DFT results

BaPbSn2O6 (P4/mmm), P4/mmm order with 33% unlike pairs / PET-OMat-S (machine-learned potential) / relative energy E$_{rel}$ (reference: Fm$\bar{3}$m ordering): 1.303 meV atom⁻¹